{"compound": "amorphous SiO₂ with 4.1 OH/nm²", "system": "reaction O-H* + Si(nPr)Cl3 → O-Si(nPr)Cl2* + HCl (Si(nPr)Cl3 = trichloro(propyl)silane), slab cell with a surface area of 1.45 nm²", "method": "ωB97M-V//r2SCAN+rVV10", "remark": "r2SCAN+rVV10 missed its lab check on barriers; one patch of a glass that a learned potential made; the slab has a lower form", "barrier height measured from the adsorbed state [eV]": 1.34, "energy of the transition state with respect to the separated reactants [eV]": 0.45}
{"compound": "an interstitial H2 molecule in amorphous InGaZnO4 of low density (4.75 g/cm³)", "system": "mean over sites beside voids", "method": "HSE06 + transition-state theory with r2SCAN prefactors", "remark": "a learned potential made the glass; not checked against measurements", "log10 of the lowest-barrier hop rate per second, H₂ → H on metal + hydroxyl, charge 0, 100 °C": 6.9, "log10 of the lowest-barrier hop rate per second, H₂ → H on metal + hydroxyl, charge 0, 250 °C": 8.2, "log10 of the lowest-barrier hop rate per second, H₂ → H on metal + hydroxyl, charge 0, 400 °C": 8.9}